Simulation summary

CaRuO₃ in R3̄c
functional: PBEsol
a: 5.481 Å
c lattice constant: 12.85 Å
mass density: 5.636 g/cc
mean distance to the closest neighbouring atom: 2.028 Å
smallest interatomic separation: 1.971 Å